Calculated properties

Formula, Space group, Case, Theory, Net moment [μB/atom]
AgCrF₆K₂, No. 225, -, DFT-r2SCAN, 0.3
As₂CaCoNi, No. 119, "under biaxial strain of +2% in the (110) plane, other dimensions fixed", DFT (LDA), 0.1